Computed values

## LaRhSi₂ (space group Cmcm)
r²SCAN results
elastic stiffness constant C44: 61.1 GPa
elastic stiffness constant C55: 34.1 GPa
elastic stiffness constant C66: 61.4 GPa